1. orthorhombic BeO3Si [Aem2, no. 39], gap: G0W0, wavelength: 160, thickness: 500: G0W0@r2SCAN theoretical band gap by G0W0 to which the spectrum is moved 9.33 eV